formula  system  method  remark  result
clean anatase-TiO₂(101)  reaction H2O → OH* + H* (dissociative adsorption), 1.16 nm² cell  transition-state theory on RPBE//r2SCAN+rVV10  r2SCAN+rVV10 missed its lab check on barriers  common logarithm of the reaction rate in s⁻¹ per open site under 1 Torr of reactant gas at 200 °C 0.7; common logarithm of the reaction rate in s⁻¹ per open site under 1 Torr of reactant gas at 300 °C 0.9; common logarithm of the reaction rate in s⁻¹ per open site under 1 Torr of reactant gas at 400 °C 1.1; log10(k/s⁻¹) from the adsorbed state at 100 °C 5.5; log10(k/s⁻¹) from the adsorbed state at 200 °C 6.9; log10(k/s⁻¹) from the adsorbed state at 300 °C 7.8
acid hydrolysis of the Si–F bond in Si(OH)₃-F by aqueous H₃O⁺  6 further explicit waters, etchant at 1 mol/L, an alternative to the lowest path found, associative path  LC-ωPBE-D3(BJ)/SMD//B3LYP-D4  this method missed its lab check; probably too high, as the hydronium must stay beside the bond  Gibbs energy of activation at 25 °C taken as the largest increase from the reactants or any preceding minimum 83.4 kJ mol⁻¹